| Formula | Symmetry | System | Method | Remark | Result |
|---|---|---|---|---|---|
| stannite-type CZTS | - | - | r2SCAN+rVV10, without spin-orbit coupling, over all directions | - | mean electron effective mass 0.13 m_e |
| B20 nickel monosilicide | P2₁3, No. 198 | dilute solid solution of gallium | r²SCAN | - | heat of solution of Ga -0.58 eV; heat of solution of Ga at saturation -0.25 eV; change of volume by one atom of Ga 1.4 Å³; excess of the heat at saturation over that from the element 0.33 eV |
| scandium silicide Sc₃Si₅ | P6̄2m, No. 189 | - | r²SCAN | - | net magnetic moment 0.0 μB/atom |
| orthorhombic perovskite terbium cobaltite | - | - | r2SCAN+rVV10 | - | density-of-states mass of the electrons 3.51 mₑ; density-of-states mass of the holes 6.00 mₑ; electrons' least distance to the next band, among the states near their edge 0.00 eV; electron mass in the lightest direction 1.16 mₑ; electron mass in the heaviest direction 12.21 mₑ; distance from the electrons' edge to the other spin's 0.00 eV |
| gadolinium dysprosium carbide GdDyC₄ | Cmmm, No. 65 | - | r²SCAN | 4f moments left out | net magnetic moment 0.0 μB/atom |
| Zr7In3N2 | Cmmm | - | r²SCAN | - | net magnetic moment 0.0 μB/atom |
| Ba4Nb2O9 | P321 | (11-20) surface | r²SCAN | - | surface energy 0.8 J/m2 |
| (112̄3) CuSiAsTe surface | R3m, No. 160 | - | RPBE | perhaps lowered by a distortion | surface energy 0.2 J/m2 |
| scandium tantalum carbide ScTa₃C₄ | Cmmm, No. 65 | - | r²SCAN | - | shear modulus 222 GPa; Young's modulus 533 GPa |
| MgCdSi₂As₄ | I4̄, No. 82 | lithium dopant on a cadmium site | the study of a defect (r2SCAN, against HSE06's band edges) | - | defect's formation energy in mid-gap, under the growth that favours it 0.16 eV; defect's formation energy in mid-gap on its cheapest site, under the growth that favours it 0.16 eV |
| Ti-Ta-Ir compound Ti₄TaIr | P4/mmm, No. 123 | - | r²SCAN | - | shear modulus 61 GPa; Young's modulus 161 GPa |
| NaBiTe2 | R-3m | - | the study of doping limits (r2SCAN+rVV10, against HSE06's band edges) | - | n-type doping limit below the conduction-band bottom 0.30 eV; p-type doping limit above the valence-band top 0.41 eV; higher doping limit 0.41 eV |